Formula; System; Method; Remark; Br-In distance in the product between the atoms that were meant to bond [Å]; Bond distance of the new B–O bond in the final state [angstrom]
clean (111) surface of bixbyite In2O3; ligand transfer O* + BBr3 → O-BBr2* + Br*, which hands Br to a top In atom (originally bonded to 5 O), 1.78 nm² cell; r2SCAN+rVV10; the ligand ends on another atom; 4.59; 1.33